Simulation summary

Zn2Pd4ZrMg [P4/mmm] / r²SCAN / mean Bader basin volume (Mg) 5.4 Å³ / mean Bader basin volume (Zr) 12.7 Å³ / mean Bader basin volume (Pd) 20.0 Å³ / mean Bader basin volume (Zn) 13.0 Å³
VTl2Te3O12 [R-3m] / r²SCAN / mean Bader basin volume (Tl) 30.4 Å³ / mean Bader basin volume (V) 6.7 Å³ / mean Bader basin volume (Te) 8.5 Å³ / mean Bader basin volume (O) 13.5 Å³
Au2RhSr8 [C2/m] / r²SCAN / mean Bader basin volume (Sr) 32.8 Å³ / mean Bader basin volume (Rh) 65.2 Å³ / mean Bader basin volume (Au) 62.9 Å³
C10H12N4O4 [P21] / r²SCAN+rVV10 / mean Bader basin volume (C) 7.1 Å³ / mean Bader basin volume (H) 5.0 Å³ / mean Bader basin volume (O) 16.3 Å³ / mean Bader basin volume (N) 13.8 Å³
C2H9B7Sb2 [Pna21] / r²SCAN+rVV10 / mean Bader basin volume (B) 5.8 Å³ / mean Bader basin volume (C) 13.6 Å³ / mean Bader basin volume (Sb) 31.8 Å³ / mean Bader basin volume (H) 9.7 Å³
CaMgAu2Ga2 [P-3m1] / r²SCAN / mean Bader basin volume (Ca) 14.4 Å³ / mean Bader basin volume (Mg) 6.0 Å³ / mean Bader basin volume (Au) 30.4 Å³ / mean Bader basin volume (Ga) 19.5 Å³
CaIn2As2 [R-3m] / r²SCAN+rVV10 / mean Bader basin volume (Ca) 14.2 Å³ / mean Bader basin volume (In) 26.0 Å³ / mean Bader basin volume (As) 33.1 Å³
RhFeSr2O6 [R-3] / r²SCAN+U / mean Bader basin volume (Sr) 15.5 Å³ / mean Bader basin volume (Fe) 7.2 Å³ / mean Bader basin volume (Rh) 9.8 Å³ / mean Bader basin volume (O) 12.1 Å³